Calculated properties

Crystal & Symmetry & Case & measured & Method & Remark & Result \\
\hline
Cu$_4$AuU & F$\bar{4}$3m & neutral uranium-on-gold antisite defect (U$_{\mathrm{Au}}$), 24-site supercell & - & LDA & not the ground state & mean density of states in a window of roughly ±0.4 eV centred on E$_F$ 1.163 states/eV per atom; total spin magnetic moment of the cell 0.000 μB; max. atomic spin moment m$_s$ 0.000 μB \\
Ag3PS4 & Pmn21 & Co substituting for Ag (site 2 of 2), 1 in 12 & - & HSE06 & - & substitutional energy -0.3 eV \\
fluorite CaF$_2$ & - & - & band gap 12.0 eV (298 K) & vdW-DF2 & - & theoretical largest gap near E$_F$ 7.098 eV; theoretical gap between the highest occupied and lowest unoccupied levels 7.098 eV \\
15R-SiC & - & substitutional tellurium impurity at the silicon site (Te$_{\mathrm{Si}}$) (site 4 of 5), substituted fraction x = 1/35 & - & HSE06 & - & substitutional energy 7.6 eV \\
HgCdMg$_2$Te$_4$ & I$\bar{4}$ & - & - & PET-OMAD-S (machine-learned potential) & - & formation energy from the elements -0.5 eV per atom \\
Ga$_2$InSc$_2$N$_5$ & C2/m & - & - & LDA & doubtful & conduction-band effective mass 0.52 m0 \\
(100)-oriented Ca$_4$GeS$_5$ surface & I4 & d$_{slab}$ = 8.9 Å & - & PBEsol & - & theoretical band gap 2.1 eV \\
Fe$_2$Ru$_2$V$_3$ & - & thin (0001)-oriented layer, thickness: approx. 12 Å, indexing: ordered cell, substitution: Ni for outermost Fe & - & PBEsol & - & workfunction 4.4 eV \\
layered hexagonal MoMgN$_2$ & - & substitutional strontium impurity at the magnesium site (Sr$_{\mathrm{Mg}}$), substituted fraction x = 1/8 & - & HSE06 & - & theoretical largest gap near E$_F$ 1.096 eV; theoretical gap between the highest occupied and lowest unoccupied levels 1.096 eV \\
HfWMo2Si8 & Cmmm & neutral Si vacancy (next to 2 Hf, 1 Mo, 9 Si and 2 W), 24-atom cell & - & SOGGA & doubtful: a label or description may not fit the structure that was computed & mean density of states in a window of roughly ±0.4 eV centred on E$_F$ 0.379 states/eV per atom \\
(11$\bar{2}$0)-oriented Au$_2$MgCa surface & R$\bar{3}$m & d$_{slab}$ = 11.6 Å & - & PBEsol & - & surface energy γ 0.9 J/m2 \\
Ga$_6$InP$_2$As$_5$ & Imm2 & neutral phosphorus-on-arsenic antisite defect (P$_{\mathrm{As}}$) (site 1 of 5), pure-element reservoirs, 28-atom supercell & - & r2SCAN & - & E$_{form}$ -0.1 eV \\
Sn$_6$AsTe$_3$S$_2$ & C2/m & substitutional bismuth impurity at the tin site (Bi$_{\mathrm{Sn}}$) (site 1 of 2), substituted fraction x = 1/18 & - & optB88-vdW & - & mean density of states in a window of roughly ±0.4 eV centred on E$_F$ 0.276 states/eV per atom \\
Al$_3$In$_3$P$_5$Sb & Pm & substitutional tin impurity at the aluminum site (Sn$_{\mathrm{Al}}$) (site 3 of 3), substituted fraction x = 1/6 & - & SevenNet-l3i5 (machine-learned potential) & - & substitutional energy 1.0 eV \\
(101)-oriented RhNb surface & P4/mmm & d$_{slab}$ = 11.4 Å & - & HSE06 & doubtful: it includes the strain energy of another functional's geometry & surface energy γ 2.2 J/m2 \\
(10$\bar{1}$1)-oriented Pd$_3$Rh$_2$ surface & R$\bar{3}$m & d$_{slab}$ = 9.4 Å & - & mBEEF & - & workfunction 4.9 eV \\
Pt2Au2Cu3 & P-1 & - & - & PBEsol & doubtful: it relaxed to a cell whose proportions differ from the given one's by over 8% & mean density of states in a window of roughly ±0.2 eV centred on E$_F$ 0.402 states/eV per atom; VRH shear modulus G 47.12 GPa; Young's modulus (Voigt–Reuss–Hill average) 130.9 GPa; Poisson's ratio from the Hill-averaged bulk and shear moduli 0.389; longitudinal wave speed c$_L$ in a polycrystal 3.983 km s⁻¹; transverse wave speed c$_T$ in a polycrystalline solid 1.698 km s⁻¹ \\
Al$_4$Ga$_2$P$_3$As$_3$ & Cm & substitutional silicon impurity at the phosphorus site (Si$_{\mathrm{P}}$) (site 3 of 3), substituted fraction x = 1/6 & - & DD-r2SCANH & - & theoretical largest gap near E$_F$ 1.678 eV; theoretical gap between the highest occupied and lowest unoccupied levels 0.000 eV \\
(110)-oriented Mn$_2$TaHf surface & P4/mmm & d$_{slab}$ = 8.7 Å & - & LDA & doubtful: it includes the strain energy of another functional's geometry & surface energy γ 3.1 J/m2 \\
Y$_4$CaSrO$_8$ & F$\bar{4}$3m & - & - & MACE-MPA-0 (machine-learned potential) & - & formation energy from the elements -3.5 eV per atom \\
GaIn$_2$Te$_2$Se & I4mm & neutral tellurium-on-gallium antisite defect (Te$_{\mathrm{Ga}}$), 30-site supercell & - & r2SCAN+D3(BJ) & - & mean density of states in a window of roughly ±0.4 eV centred on E$_F$ 0.385 states/eV per atom \\
(100)-oriented GaInAuCa surface & C2/m & d$_{slab}$ = 15.6 Å & - & PBEsol & - & mean density of states in a window of roughly ±0.2 eV centred on E$_F$ 0.352 states/eV per atom \\
(110)-oriented RhTaZr$_2$ surface & P4/mmm & d$_{slab}$ = 4.6 Å & - & r2SCAN+rVV10 & - & workfunction 3.9 eV \\
KTaO3 & C2/m & Hf substituting for Ta, 1 in 6 & undoped KTaO3 (Pm-3m): band gap 3.42 eV & SOGGA11-X & doubtful & theoretical largest gap near E$_F$ 4.904 eV \\
wolframite-type iron(II) molybdate(110) surface & - & t_film = 10.7 Å & - & SCAN+rVV10 & doubtful & magnetic moment 0.7 μ_B/atom \\
Ba$_2$Si & P31m & substitutional gallium impurity at the silicon site (Ga$_{\mathrm{Si}}$) (3-fold site), substituted fraction x = 1/9 & - & PBEsol & - & total spin magnetic moment of the cell 1 μB; max. atomic spin moment m$_s$ 0.259 μB \\
Rh2Co5 & R-3m & - & - & MVS & - & mean density of states in a window of roughly ±0.4 eV centred on E$_F$ 0.985 states/eV per atom; spin polarization near E$_F$ -66.42 %; max. atomic spin moment m$_s$ 1.982 μB \\
Ni$_4$Pt$_2$Co & - & thin (100)-oriented layer, thickness: approx. 8 Å, indexing: ordered cell, substitution: Pd for outermost Pt & - & HSE06 & - & magnetic moment 1.0 μ_B/atom \\
Pt2Al & Fm-3m & Cu substituting for Pt, 1 in 16 & - & r2SCAN+SOC & doubtful: it includes the strain energy of another functional's geometry & substitutional energy 1.1 eV \\
ZnCd$_3$STe$_3$ & Amm2 & neutral tellurium vacancy (V$_{\mathrm{Te}}$) (next to 3 Cd and 1 Zn), 32-site supercell & - & HSE06 & - & mean outward relaxation of the nearest neighbours around the defect -0.307 Å; maximum change in position of a host atom 0.835 Å \\
orthorhombic Ca2CoCuN2 & Pmmm & Va_Co⁰, periodic cell with 24 atoms & - & HSE06 & - & theoretical gap between the highest occupied and lowest unoccupied levels 1.377 eV; total spin magnetic moment of the cell 3 μB; max. atomic spin moment m$_s$ 2.292 μB \\
(10$\bar{1}$1)-oriented Pd$_3$Pt$_3$Rh surface & R$\bar{3}$ & d$_{slab}$ = 11.4 Å & - & r2SCAN & - & average distance from each atom to its closest neighbor 2.667 Å; z$_{max}$ − z$_{min}$ of the slab's atomic positions 10.62 Å; min. internuclear distance 2.606 Å \\